Simulation summary

compound	symmetry	method	remark	mixing enthalpy with respect to R-3c Na3CuO2 and R-3c Na3AgO2 [meV/atom]
Na6CuAgO4	R-3	PBE	doubtful: the cell and its end members may not have kept one structure	3.182